Computed values

amorphous Si3N4 with 4.3 NH2 and 4.3 NH per nm², thiophene adsorbed, 1.16 nm² cell
functional: r2SCAN+rVV10
remark: one patch of a glass that a learned potential made; the slab has a lower form
shortest distance from the molecule's H to the surface's N: 2.52 Å
net Bader charge of the adsorbed molecule: -0.01 e